| Formula | Space group | Case | Method | Result |
|---|---|---|---|---|
| WNbAlN<sub>3</sub> | P-6 | - | DFT (PBEsol) | density of states within about 0.4 eV of the Fermi level 0.265 states/eV per atom |
| CaMn<sub>4</sub>O<sub>8</sub> | R-3m | +0.5% isotropic strain within the (0001) plane | DFT (PBEsol) | density of states within about 0.4 eV of the Fermi level 0.401 states/eV per atom; spin polarisation near the Fermi level -97.99 %; largest spin moment on one atom 2.126 μB; energy relative to the unstrained cell 0.547 meV/atom; mean in-plane stress, positive in tension 1.581 GPa |